formula & space group & method & density of states N(E) averaged over approximately EF ± 0.2 eV [states/eV per atom] \\
\hline
NiCuAl4 & P3m1 & hybrid DFT (HSE06) & 0.241 \\